Simulation summary

barium hafnium sulfide (BaHfS3) [Pnma, #62] (temperature: 100) was studied in Boltzmann equation in PBEsol, where its average lattice thermal conductivity at 100 K from the Boltzmann transport equation (PBEsol) equals 4.92 W m⁻¹ K⁻¹, its phonon thermal conductivity κph in the direction where it is lowest, from the Boltzmann equation with the PBEsol functional at 100 K equals 4.35 W m⁻¹ K⁻¹, its lattice thermal conductivity anisotropy κ_max/κ_min at 100 K (PBEsol, BTE) equals 1.20, its PBEsol-BTE average phonon linewidth normalized by frequency at 100 K equals 1.20 % and its interband tunnelling share of κ_lat at 100 K (Boltzmann equation, PBEsol functional) equals 3.75 %.